Computed values

Compound & Space group & System & Functional & Surface energy per unit area [J/m²] \\
\hline
MoNi$_2$Zn & P4/mmm & (110) facet, 5.6 Å thick film & PBEsol & 2.6 \\